When Al2BC2O2Sc [#164] is calculated with DFT (r2SCAN), the static dielectric constant is 12.6.